First-principles data

Task: estimate the r2SCAN+rVV10 result for the reaction O-H* + SiMe2(NMe2)2 → O-SiMe2(NMe2)* + HNMe2 (SiMe2(NMe2)2 = bis(dimethylamino)dimethylsilane) on amorphous SiO2 with 4.1 OH per 100 Å² of surface (1.45 nm² cell) (remark: one patch of a glass that a learned potential made; the slab has a lower form).
Answer: Bader charge of the reacting O atom at the transition state -1.61 e, Bader charge of the reacting H atom at the transition state 0.45 e, Bader charge of the reacting Si atom at the transition state 3.04 e and Bader charge of the reacting N atom at the transition state -1.29 e

Q: What does DFT (PBEsol) give for ZrO2 (Pca2₁) doped with Ti at 6.25% of the cation sublattice ((111) film at 0% biaxial strain, one quasi-random Zr30Ti2O64 cell, uniform polarization reversal with oxygen crossing the cation planes, through Pbcm) (remark: the same calculation in r2SCAN+rVV10 missed its lab check; real films switch at far lower fields)?
A: The intrinsic coercive field from the path's steepest slope (forward) is 13.4 MV/cm and the intrinsic coercive field from the path's steepest slope (backward) is 13.8 MV/cm.

Q: What does hybrid DFT (HSE06) give for polar orthorhombic Hf0.5Zr0.5O2 (space group 29) with cation-site Nd at 12.5% and compensating O vacancies on 3.12% of the O sublattice (stress-free, one quasi-random Hf14Zr14Nd4O62 cell) (remark: not checked against measurements; 4f levels left out)?
A: The calculated band gap (counting any defect levels) is 5.27 eV.

Task: estimate the rev-vdW-DF2 result for CH3C(N)NC(CH2)CH2 adsorbed on Ni-terminated δ-Ni2Si(100) (axes b < a < c).
Answer: shortest bond from adsorbate C to surface Ni 2.03 Å, shortest bond from adsorbate N to surface Si 1.72 Å, shortest bond from adsorbate N to surface Ni 1.92 Å, longest C-C bond length within the adsorbate 1.50 Å and longest C-N bond length within the adsorbate 1.36 Å

Task: estimate the ωB97M-V/SMD//B3LYP-D4 result for the second transition state in the aqueous cleavage of the Si-O bond of Si(OH)2F-OH by HF2⁻ (3 further explicit waters, etchant at 1 mol/L, associative path; at this point: 2 H transfers).
Answer: Si-O Wiberg bond order (bond to the leaving group) 0.58, intrinsic atomic orbital charge on the central Si 1.97 e and intrinsic atomic orbital charge on the leaving O -0.78 e

Q: What does ωB97M-V/C-PCM//B3LYP-D4 give for the breaking of the silicon–oxygen bond of Si(OH)F2-OSiH3, a cluster mimicking SiO2, by the F⁻ anion with the NH4⁺ cation in water (3 further explicit waters, etchant at 1 mol/L, its parts already together, associative path) (remark: this method missed its lab check; the change with temperature is unreliable)?
A: The log10 of the Eyring rate per bond in s⁻¹ (80 °C, 1 mol/L of preassociated etchant) is 2.4.

Task: estimate the optB88-vdW//r2SCAN+rVV10 result for the reaction O-H* + Ru(tmm)(CO)3 → O-Ru(CO)3(tmm·H)* (Ru(tmm)(CO)3 = tricarbonyl(trimethylenemethane)ruthenium) at a full inhibitor layer of acetic acid (bound by AcOH + OH* → C2H3O2* + H2O; 3.4 per nm²), less one molecule per cell, on amorphous WO3 surface bearing 4.1 OH groups per square nanometer, a model of the native oxide on W metal (1.46 nm² cell) (remark: not checked against measurements; from a constrained structure, not a true saddle; one patch of a glass that a learned potential made).
Answer: transition-state energy (relative to the separated reactants) 0.09 eV, activation barrier (from the adsorbed state) 1.04 eV and shift of the transition-state energy by the inhibitor (inhibited less uninhibited surface, each at its best site) -0.03 eV

Q: What does hybrid DFT (HSE06) give for a-SiO2/a-InGaZnO4 interface with a nearby oxygen vacancy (1.2 Å into the amorphous InGaZnO4 from interface 2, at a site bonded to 3 In, Fermi level at the VBM of amorphous InGaZnO4, against O2 molecules) (remark: one site in one model; includes a wider rearrangement of the stack; not converged with the cell's size; a lower structure may be missing; not checked against measurements)?
A: The formation energy (charge +2) is -0.97 eV.

Q: What does r2SCAN+rVV10 give for polar orthorhombic (Pca21) HfO2 with Sn on 18.8% of the cation sites (stress-free, one quasi-random Hf26Sn6O64 cell)?
A: The effective coordination number of Sn is 6.4, the mean bond length of Sn is 2.109 Å, the effective coordination number of Hf is 6.7, the mean bond length of Hf is 2.130 Å, the effective coordination number of O is 3.4 and the mean bond length of O is 2.126 Å.

Task: estimate the r2SCAN+rVV10 result for a full inhibitor layer of butanal (bound by butanal → C4H8O*) on Cu2O(100) with 5.6×10¹⁴ cm⁻² bridging OH (copper native oxide model) (1.43 nm² cell, 5.6 molecules per nm²) (remark: sensitive to the site; this layer may not form).
Answer: diameter of the widest opening once the most weakly held molecule is removed 1.0 Å, fraction of the surface covered by the molecules' van der Waals spheres 0.99, diameter of the widest opening 0.4 Å and mean height of the molecules' top atoms above the surface 5.3 Å

Task: estimate the DFT (r2SCAN) result for charge-compensated Sr-doped tetragonal HfO2 (P42/nmc) with Sr on 6.25% of cation sites and vacancies on 3.12% of O sites (clamped to the polar phase's (111) plane at +2% biaxial strain, in its own lowest orientation, one quasi-random Hf30Sr2O62 cell) (remark: not checked against measurements; the tetragonal cell is distorted, and is tetragonal only on average).
Answer: calculated band gap (counting any defect levels) 4.69 eV

Task: estimate the PBE0-D3(BJ) result for the gas-phase reaction Zn(NEt2)2 → ZnH(NEt2) + EtN=CHMe (remark: not checked against measurements).
Answer: activation enthalpy at 298 K (one step) 175.0 kJ/mol and activation entropy at 298 K and 1 bar (one step) 1 J/(mol K)

Task: estimate the r2SCAN with HSE06 band edges result for bismuth on the aluminum site in CuAu-I GaAlAs2 (an ordered alloy) (remark: spin-orbit coupling matters here, and is left out).
Answer: transition level above valence band (+2/+1) 0.39 eV, transition level below conduction band (+2/+1) 1.46 eV, transition level above valence band (+1/0) 0.94 eV and transition level below conduction band (+1/0) 0.91 eV

Q: What does RPBE-D3//r2SCAN+rVV10 give for H2O on rutile TiO2(110) with a fluorinated surface of 5.2 terminal and 5.2 bridging F per nm² (coverage 0.87 per nm², intact) (remark: not checked against measurements; depends on the slab's thickness; the surface is metastable, as it has a lower form)?
A: The adsorption energy (negative if bound) is -0.23 eV.

Q: What does r2SCAN+rVV10 give for a substrate-free Hf0.5Zr0.5O2 film 6 cation layers thick, cut parallel to the (100) plane of the monoclinic P21/c crystal (Hf and Zr in alternate planes, with 1 × (O replaced by 2 Cl) on each face per 27 Å² cell) (remark: not checked against measurements)?
A: The spacing between cation layers 1 and 2 (counted from the surface, mean of both faces) is 2.255 Å, the spacing between cation layers 2 and 3 (counted from the surface, mean of both faces) is 2.791 Å and the spacing between cation layers 3 and 4 (counted from the surface, mean of both faces) is 2.250 Å.

Q: What does scalar-relativistic r2SCAN give for an isolated pair of neutral Cr and Br atoms (lowest electronic state found, positive if the Br end is positive)?
A: The dipole moment (0.25 Å apart) is -0.25 D, the dipole moment (0.3 Å apart) is 0.25 D, the dipole moment (0.35 Å apart) is 2.14 D, the dipole moment (0.4 Å apart) is 1.68 D, the dipole moment (0.45 Å apart) is 1.67 D and the dipole moment (0.5 Å apart) is 2.69 D.